{"formula": "defect complex of Mg_In and H near the interface of amorphous Al2O3 on amorphous In3GaZn2O8", "case": "2.4 Å into the amorphous In3GaZn2O8 from interface 1", "xc": "HISS", "remark": "one site in one model; a metastable level in HSE06; the glass itself may hold the carrier; the same calculation in HSE06 missed its lab check", "thermodynamic charge-state transition energy (+2/+1) measured from the valence band top of amorphous In3GaZn2O8 [eV]": 2.37, "thermodynamic charge-state transition energy (+1/0) measured from the valence band top of amorphous In3GaZn2O8 [eV]": 0.81}
{"formula": "an O vacancy with 2 N in place of 2 O beside it near the interface of amorphous HfO2 on amorphous In3GaZn2O8", "case": "0.1 Å into the amorphous HfO2 from interface 1", "xc": "TASK", "remark": "one site in one model; one charge is only metastable; the glass itself may hold the carrier; the defect moves or rebonds away from this site; includes a wider rearrangement of the stack; the same calculation in HSE06 missed its lab check", "thermodynamic charge-state transition energy (+1/0) measured from the valence band top of amorphous In3GaZn2O8 [eV]": -0.21}